## α-cristobalite SiO2(101) with 4.9 single silanols per nm², band of the C-H stretch of CH bonded to two O (one mode per cell) at the reacting site after the step O-HfCl3* + HCOOH → O-HfCl2(O2CH)* + HCl (earlier: HfCl4 binds at O-H and loses Cl as HCl), 1.6 nm² cell
rev-vdW-DF2 results
remark: not checked against measurements; the product may have lower forms
infrared intensity (per cell, field normal to the surface): 2.9 km/mol